Task: estimate the PBEsol result for a single quintuple layer of Ga₂Se₂Te in the α-In₂Se₃ type with Se-Ga-Se-Ga-Te atomic sheets from the bottom (polar initial geometry, 4-coordinated metal lower and 6-coordinated metal upper, then relaxed) (remark: not checked against measurements).
Answer: lattice parameter a 3.887 Å

Q: What does optB86b-vdW give for a bilayer of GaSe-type GaInS2 (S-Ga-In-S from the bottom) on GaSe sliding from AbbA BccB to AbbA CaaC stacking (anion positions in capital letters, lowest plane first, strained to remove the lattice mismatch) (remark: not checked against measurements)?
A: The lattice parameter a is 3.749 Å, the change in the electrostatic potential discontinuity, top-side minus bottom-side vacuum is 28.8 mV and the 2D switchable OOP polarization (half the absolute change in dipole moment per area) is 0.127 pC/m.

Q: What does optB86b-vdW give for a bilayer of HfSSe (S-Hf-Se from the bottom) on GaSe sliding from AbbA BaC to AbbA CbA stacking (anion positions in capital letters, lowest plane first, strained to remove the lattice mismatch) (remark: not checked against measurements)?
A: The lattice parameter a is 3.720 Å, the change in the electrostatic potential discontinuity, top-side minus bottom-side vacuum is 22.7 mV and the 2D switchable OOP polarization (half the absolute change in dipole moment per area) is 0.101 pC/m.

Q: What does r²SCAN+rVV10 give for an antiparallel bilayer of H-WTe2 on SnS2 sliding from AbC AcA to AbC BaB stacking (anion positions in capital letters, lowest plane first, strained to remove the lattice mismatch) (remark: not checked against measurements)?
A: The lattice parameter a is 3.594 Å, the biaxial lattice strain on SnS₂ is -1.66 % and the biaxial strain of the H-WTe2 layer is 1.52 %.